First-principles data

We ran HSE06 on cubic Sr6ZrO8 (Fm-3m) and found that its calculated direct band gap is 5.32 eV, its ρ_calc is 4.76 g/cm³ and its energy relative to the most stable decomposition products is 7 meV/atom.
We ran HSE06 on orthorhombic Cd2ZnSe2S (Cmc21) and found that its calculated direct band gap is 1.96 eV, its ρ_calc is 5.18 g/cm³ and its energy relative to the most stable decomposition products is 23 meV/atom.
When orthorhombic Gd3GaS6 (Cmc21) is calculated with HSE06, the calculated direct band gap is 3.08 eV and the calculated E_g (with SOC) is 3.02 eV.
When rhombohedral Ca4Te3S (R3m) is calculated with r2SCAN+rVV10, the calculated direct band gap is 3.04 eV.
We ran r2SCAN+U on monoclinic Nd4Cu2O7 (C2/m) (remark: 4f levels left out) and found that its calculated direct band gap is 2.84 eV.
When monoclinic Ag2HgGeSeS3 (Cm) is calculated with HSE06, the calculated direct band gap is 1.10 eV.
We ran HSE06 on TeSe2 (P-3m1) and found that its calculated direct band gap is 0.33 eV.
We ran HSE06 on orthorhombic ThTaN3 (Pnma) and found that its calculated direct band gap is 1.52 eV.